DFT results

Task: estimate the HSE06 on r²SCAN geometries result for a Ga atom (bonded to 4 O at 1.84 to 1.97 Å) in low-density non-crystalline InGaZnO₄ (mass density 5.53 g/cm³) (no defects, quench #5) (remark: such values missed their lab check; a learned potential made the glass).
Answer: quadrupole coupling C_Q of ⁷¹Ga -24.9 MHz

Q: What does r2SCAN give for a single N atom inserted into amorphous Ti₄₂Si₈N₅₀ (in one cell, at the most stable site, with nearby atoms Si 1.72, Ti 2.09, Ti 2.12, Ti 2.27, Ti 2.60 Å away) (remark: a learned potential made the glass)?
A: The vibrational frequency of N in the fixed host (lowest of three modes) is 363 cm⁻¹, the vibrational frequency of N in the fixed host (middle of three modes) is 497 cm⁻¹ and the vibrational frequency of N in the fixed host (highest of three modes) is 748 cm⁻¹.